Computed values

Q: What does r²SCAN+rVV10 give for HgCd3S4 (P-43m)?
A: The E_f is -0.64 eV atom⁻¹.

Q: What does r²SCAN+rVV10 give for SrSmInSeS3 (Pnma)?
A: The E_f is -1.86 eV atom⁻¹.

Task: estimate the DFT-PBEsol result for CaPd5Te2 (I4/mmm).
Answer: E_f -0.32 eV atom⁻¹

Q: What does DFT (r2SCAN) give for AgZn6AlTe2S6 (Pmn21)?
A: The E_f is -0.83 eV atom⁻¹.

Task: estimate the r²SCAN+rVV10 result for Ca2Ir (Fm-3m).
Answer: E_f -0.18 eV atom⁻¹

Task: estimate the DFT (r2SCAN) result for Mg4Ti3N4 (P-3m1).
Answer: E_f -1.24 eV atom⁻¹

Q: What does r²SCAN+rVV10 give for Pd2Pt5Bi (I4/mmm)?
A: The E_f is -0.08 eV atom⁻¹.

Q: What does DFT (r2SCAN) give for Ba2BiInO6 (C2/m)?
A: The E_f is -2.14 eV atom⁻¹.